First-principles data

Q: What does DFT-r2SCAN give for the (110) surface plane of Th2Pd2In (No. 127) (outermost layer a half layer of In, subsurface Th)?
A: The WF is 3.8 eV.